Calculated properties

Compound	Space group	System	Functional	Remark	Result
Zr4CN3	Pm-3m	-	rev-vdW-DF2	doubtful	D(E) averaged from about 0.4 eV below to about 0.4 eV above EF 0.296 states/eV per atom
TaMo3S8	P-6m2	point defect As_S (site 4 of 4), on 1 of 24 sublattice sites	GGA-PBE	-	D(E) averaged from about 0.4 eV below to about 0.4 eV above EF 0.264 states/eV per atom
TaNbW2S8	-	nanosheet	GGA-PBE	-	D(E) averaged from about 0.4 eV below to about 0.4 eV above EF 0.418 states/eV per atom
K3NaIn2Al2	P-4m2	-	GGA-PBE	-	D(E) averaged from about 0.4 eV below to about 0.4 eV above EF 0.194 states/eV per atom
Ti4CoIrNi2Si4	Pm	-	r²SCAN	-	D(E) averaged from about 0.4 eV below to about 0.4 eV above EF 0.640 states/eV per atom; mixing energy relative to Ti2IrNiSi2 and Ti2CoNiSi2 in the P21/m structure 2.262 meV per atom
ReSSe	R3m	-	LDA	-	D(E) averaged from about 0.4 eV below to about 0.4 eV above EF 0.651 states/eV per atom
LiBa3N	P63/mmc	Al substituting for Li, 1 in 6	GGA-PBEsol	-	D(E) averaged from about 0.4 eV below to about 0.4 eV above EF 0.792 states/eV per atom
VMoN2	P-6m2	point defect N_i[0], calculated in a cell of 32 atoms	GGA-PBEsol	-	D(E) averaged from about 0.4 eV below to about 0.4 eV above EF 0.471 states/eV per atom
TaNbN2	P-6m2	-	GGA-PBE	-	D(E) averaged from about 0.4 eV below to about 0.4 eV above EF 0.096 states/eV per atom
MoSi2-type Hf2Cu	I4/mmm	-0.8% biaxial strain in the (001) plane	GGA-PBEsol	-	D(E) averaged from about 0.4 eV below to about 0.4 eV above EF 0.579 states/eV per atom
In4NSb3	Amm2	Si substituting for Sb (site 2 of 2), 8.33% Si	GGA-PBE	-	D(E) averaged from about 0.4 eV below to about 0.4 eV above EF 0.321 states/eV per atom
Zr2CS MAX phase	P6_3/mmc	point defect P_C, on 1 of 8 sublattice sites	LDA	-	D(E) averaged from about 0.4 eV below to about 0.4 eV above EF 0.257 states/eV per atom